Calculated properties

We ran HSE on Ti3Co (space group Imm2, orthorhombic) (remark: doubtful: it includes the strain energy of another functional's geometry) and found that its enthalpy of formation is -0.02 eV atom⁻¹.

We ran PET-OMat-S (machine-learned potential) on ordered Hf1.5Zr0.5IrGa3 (space group R3m, rhombohedral) and found that its enthalpy of formation is -0.56 eV atom⁻¹.